crystal & case & functional & remark & adsorption energy of the reactant in the initial state, negative when bound [eV] & overall reaction energy at the most favorable site found, separated reactants to separated products [eV] \\
\hline
amorphous HfO$_{2}$ with an OH coverage of 6.7 nm⁻² & etch step *Hf + *OH + HF(g) → *Hf-F + H2O(g) (HF turning OH into H2O), surface area of 1.19 nm² per cell & RPBE//r2SCAN+rVV10 & not checked against measurements; one patch of a glass that a learned potential made & -0.63 & -0.79 \\